[r²SCAN] Re2MoAs7 (I4/mmm), (112) surface plane: adsorption energy of intact H2 (r²SCAN) = -0.48 eV
[the study of a defect (r2SCAN, against HSE06's band edges)] silver sulfide (P2_12_12_1), interstitial H (H_{i}): formation energy of the defect with the Fermi level at mid-gap, under growth conditions that favour it = 0.75 eV
[r2SCAN+U ΔSCF, scaled to measurement] NaBa4Lu3H6O6 (P21/c): predicted lowest Ce³⁺ 4f → 5d excitation energy = 1.39 eV
[r²SCAN] VTiC (I-42d): bulk elastic modulus = 219 GPa
[r²SCAN] MnGa6 (P21/m), (10-1) surface: γ_surf = 0.70 J m-2
[the study of doping limits (r2SCAN, against HSE06's band edges)] Sr4AgInTe2O12 (P-1): n-type Fermi-level limit below EC = 0.91 eV
[the study of a defect in DD-RSH-CAM (with r2SCAN+rVV10's lattice and size correction)] ordered LiIn0.5Ga0.5Te2 (I-4), Te monovacancy (V_{Te}): DD-RSH-CAM donor ionization energy = 1.94 eV, DD-RSH-CAM acceptor ionisation energy of the defect, measured from the valence band edge = 2.08 eV, DD-RSH-CAM depth of the deepest anion vacancy defect level, measured from the nearer of the VBM and CBM = 0.96 eV
[r²SCAN] OsTi2 (P-3m1), (10-10) surface plane: γ_surf = 2.69 J m-2
[r2SCAN+rVV10] InDyS2 (R-3m): G-modulus = 28 GPa, Young's modulus of elasticity = 70 GPa
[r²SCAN] Pd14MnLiS16 (Cm), (12-1) surface plane: γ_surf = 0.88 J m-2
[r2SCAN+rVV10] VGaZn2Li4S8 (C2): theoretical density = 2.79 g cm⁻³, decomposition energy ΔEd (compound minus competing phases) = 47 meV per atom, crystal binding energy relative to isolated atoms = 3.77 eV atom⁻¹
[the study of a defect (r2SCAN, against HSE06's band edges)] MgYKSeS2 (R3m), P substitutional on S (P_{S}): formation energy of the defect with the Fermi level at mid-gap, under growth conditions that favour it = 1.15 eV
[r2SCAN+rVV10] AcLuS3 (Pnma): effective hole mass mh* along the direction of largest mass = 1.35 m0, vertical energy spacing from the valence band edge to the next band below = 0.13 eV, minimum splitting between the top two valence bands near the VBM = 0.06 eV, energy separation between the VBM and the opposite-spin valence band edge = 0.00 eV
[DD-r2SCANH with spin-orbit coupling] Sn2Ac2O7 (Fd-3m): energy by which the lowest direct gap exceeds the band gap with the DD-r2SCANH functional = 0.00 eV
[r²SCAN] MoGeSi (Pnma), (102) surface: work function φ = 4.49 eV
[r2SCAN+rVV10] thallium perrhenate (Pbcn): G-modulus = 7 GPa, Young's modulus of elasticity = 19 GPa
[the study of doping limits (r2SCAN, against HSE06's band edges)] Zn8P2SeS3Br2 (P-4): E_pin(p-type) − E_VBM = 1.13 eV, n-type Fermi-level limit below EC = 1.10 eV, lower of the two doping limits, each measured into the gap from its band edge = 1.10 eV
[r2SCAN+rVV10] In2Sc3KSe6 (Cmcm): volume = 25.2 Å^3/atom
[r2SCAN+rVV10] AlNdBa2O5 (P2_1): volume = 16.5 Å^3/atom
[a hydrogen-like model (on r2SCAN's band mass)] Be4Ba4Ge19 (I-43m), P substitutional on Ge (P_{Ge}) (remark: a hydrogen-like estimate): depth of the P donor level below the CBM = 0.01 eV, min(ET − EV, EC − ET) for the deepest defect level = 0.01 eV
[G₀W₀@r2SCAN] barium yttrium oxide (Pmmn): theoretical G₀W₀ quasiparticle band gap = 5.69 eV
[r²SCAN] Ga8Ba (I4/mmm): theoretical density = 5.91 g cm⁻³, decomposition energy ΔEd (compound minus competing phases) = 211 meV per atom, crystal binding energy relative to isolated atoms = 2.82 eV atom⁻¹, Fermi-level density of states = 0.34 per eV per atom
[r²SCAN] Hf2LiN3 (P6_3/mmc): ΔEf = -1.63 eV atom⁻¹
[r2SCAN+rVV10] Ca3Sc8In3S16 (P63/mmc): theoretical density = 3.33 g cm⁻³, decomposition energy ΔEd (compound minus competing phases) = 49 meV per atom, crystal binding energy relative to isolated atoms = 5.23 eV atom⁻¹, Fermi-level density of states = 0.20 per eV per atom